{"compound": "LiMn2AsO6", "space_group": "R3", "system": "element: Li", "method": "PBEsol+U+V (each end's U and V by linear response)", "mean voltage for removing all the Li, by PBEsol+U+V [V]": 4.53}